First-principles data

crystal & space group & case & theory & result & experiment \\
\hline
Pb₄SnTe₅ & No. 139 & (1 0 0) face, 4.5 Å film & HSE06 hybrid DFT & computed lowest direct band-gap energy E_dir 1.476 eV & Pb0.8Sn0.2Te (alloy, Fm-3m): band gap = 0.21 eV (300 K, p-type, electrolyte contact, near-surface region, capacitance-voltage extrapolation) \\
LuPtAl & Pnma & Hf substituting for Lu, 1 in 8 & GGA-PBEsol & ΔE_sub 0.6 eV & - \\
WAlO₄ & No. 12 & Co_{Al} defect, 25% Co & PBEsol+DMFT & largest long-lived d-shell local moment in the paramagnetic state 2.690 μB; largest instantaneous d-shell magnetic moment 2.757 μB & - \\
RhCu₅ & No. 65 & (1 0 0) face, 3.7 Å film & HSE06 hybrid DFT & computed E_gap 0.0 eV & - \\
IrPt₂PdSi₄ & No. 6 & - & PET-MAD-S 1.6 (machine-learned potential) & Hill shear modulus 83.21 GPa; Young's modulus E in the Hill approximation 214.7 GPa; isotropic Poisson ratio (VRH) 0.290 & - \\
SrAl2 & P6/mmm & (11-20) surface, 13.9 Å film & GGA-PBEsol & mean NN distance 2.896 Å; film thickness t from the outermost nuclear positions 11.99 Å; separation of the closest pair of atoms 2.631 Å & - \\
BiNbO4 & P-1 & Mo substituting for Bi (6-fold site), 1 in 4 & r2SCAN meta-GGA & ΔE_sub -0.1 eV & - \\
PdCoO₂ delafossite & - & Ga_{Pd} defect, 1 in 7 & HSE06 hybrid DFT & N(E) within ~0.4 eV of E_F 0.081 states/eV per atom & - \\